{"compound": "Rb2HgCl4", "space_group": "I4/mmm, no. 139", "method": "hybrid DFT (HSE06)", "calculated energy band gap [eV]": 2.51}
{"compound": "Mn4Co8InGe3", "space_group": "Pm-3m", "method": "DFT (r2SCAN)", "E_f [eV per atom]": -0.19}
{"compound": "Co4GaS8", "space_group": "F-43m", "method": "DFT (r2SCAN)", "E_f [eV per atom]": -0.52}
{"compound": "LiNbO3-type FeScO3", "space_group": "R3c", "method": "r2SCAN+U+rVV10", "magnetic moment [μ_B/atom]": 0.00}
{"compound": "CsCaFe4As4", "space_group": "P4/mmm, no. 123", "method": "DFT (r2SCAN)", "shear modulus μ [GPa]": 24, "Young's modulus (Y) [GPa]": 61}
{"compound": "ScCuSi", "space_group": "P4/nmm", "method": "DFT (PBE)", "D_calc [g/cm³]": 4.69, "cohesion energy [eV per atom]": 4.70, "N(EF) [per eV per atom]": 0.36, "measured": "ScCuSi (TiNiSi type, Pnma): density = 4.81 g/cm³ (X-ray density, X-ray diffraction)"}
{"compound": "NaAgO", "space_group": "Cmme, no. 67", "method": "hybrid DFT (HSE06)", "calculated energy band gap [eV]": 2.05}
{"compound": "NbSe2Br2", "space_group": "C2/m, no. 12", "method": "hybrid DFT (HSE06)", "calculated energy band gap [eV]": 1.80}
{"compound": "Ba2MnAs2", "space_group": "Ibam", "method": "DFT (r2SCAN)", "cell volume per atom [Å³/atom]": 31.0}
{"compound": "Eu3(AsO4)2", "space_group": "R-3m, no. 166", "method": "the free ion's multiplets", "theoretical free-ion effective moment per f ion at 300 K [μB]": 7.9}
{"compound": "ScMgAlC2", "space_group": "P3m1, no. 156", "method": "DFT (r2SCAN)", "cell volume per atom [Å³/atom]": 12.8}
{"compound": "Co5B2P", "space_group": "I4/mcm, no. 140", "method": "DFT (PBE)", "largest atomic magnetic moment [μB]": 0.73, "magnetisation μ0M [T]": 0.00, "magnitude of the spin polarization at the Fermi level [%]": 0.0, "energy change from FM to the most stable non-FM ordering [meV per magnetic atom]": -2}
{"compound": "Cs3As2Cl9", "space_group": "P-3m1", "method": "hybrid DFT (HSE06)", "calculated min. direct gap [eV]": 3.21}
{"compound": "ScAl(OH)6", "space_group": "R3", "method": "r2SCAN+rVV10", "E_f [eV per atom]": -2.01}
{"compound": "Ba2CrOsO6", "space_group": "P6_3mc, no. 186", "method": "PBE+U", "cell volume per atom [Å³/atom]": 13.8}
{"compound": "Tl3SbS3", "space_group": "R3m, no. 160", "method": "r2SCAN+rVV10", "O2 mass uptake (step 1) [%]": 7.7}